Calculated properties

We ran the Bethe-Salpeter equation (on r²SCAN's bands) on Cs2HgTiF6 in Fm-3m and found that its lowest singlet exciton binding energy from the Bethe–Salpeter equation is 1.233 eV and its singlet–triplet energy gap ΔEST is 48.2 meV.